Calculated properties

When the initial uptake of TiCl4 with no inhibitor on TiN(100) (bare) versus OH-terminated a-HfO$_2$ at 6.7 per nm² (p$_{precursor}$ = 10 Pa) is calculated with transition-state theory on optB88-vdW//r2SCAN+rVV10 (no better than guessing on published processes) (remark: r2SCAN+rVV10 missed its lab check on sticking probabilities; first steps on ideal surfaces, not a film's selectivity; one patch of a glass that a learned potential made; this approach missed its lab check on selectivity; uptake on HfO2 may be too high; uptake on TiN(100) may be too high), the log10 of the uptake rate on TiN(100) over that on HfO2 (150 °C) is 0.0, the log10 of the uptake rate on TiN(100) over that on HfO2 (250 °C) is 0.0 and the log10 of the uptake rate on TiN(100) over that on HfO2 (350 °C) is 0.0.